{"formula": "monoclinic ordered Sc₂Te₂.₅Se₀.₅", "sg": "C2, no. 5", "xc": "OFR2", "remark": "doubtful", "conduction-band effective mass [m0]": 0.77}
{"formula": "trigonal GaB₂NAs₂", "sg": "P3m1, no. 156", "xc": "DFT (r2SCAN)", "theoretical Eg^dir [eV]": 0.248}
{"formula": "orthorhombic ordered Mg₀.₅Zn₀.₅S₀.₅Se₀.₅", "sg": "Pmm2, no. 25", "case": "P = 2 GPa", "xc": "DFT (r2SCAN)", "theoretical Eg [eV]": 2.76}
{"formula": "CuCdAlTe3", "sg": "Cm", "xc": "DFT (PBEsol)", "remark": "without LO-TO splitting", "top zone-centre optical mode [cm^-1]": 320}
{"formula": "trigonal Hf₃NbAl₂", "sg": "P3̄m1, no. 164", "xc": "v2-sregTM", "theoretical Eg [eV]": 0.00}
{"formula": "monoclinic Sr₄CaCdO₆", "sg": "C2/m, no. 12", "xc": "DD-r2SCANH", "theoretical Eg [eV]": 5.46}
{"formula": "tetragonal magnesium selenide (MgSe)", "sg": "P4₂/mnm, no. 136", "xc": "DFT (r2SCAN)", "lowest optical phonon frequency at Γ (imaginary shown as negative) [cm^-1]": 27.16, "relative permittivity εr (electronic contribution, averaged over directions)": 4.070, "directionally averaged long-wavelength refractive index": 2.018, "birefringence (ne − no)": -0.003, "lab value": "MgSe (phase not stated): refractive index = 2.48 (at 589 nm); MgSe (rock-salt, Fm-3m): electronic permittivity = 5.95"}
{"formula": "tetragonal tricalcium aluminate (Ca₃Al₂O₆)", "sg": "I4/mmm, no. 139", "xc": "r2SCAN+D3(BJ)", "total (electronic + ionic) dielectric constant": 14.9, "lab value": "Ca3Al2O6 (Pa-3): static permittivity = 14.5 (ceramic, microwave frequency, sintered at 1425 C)"}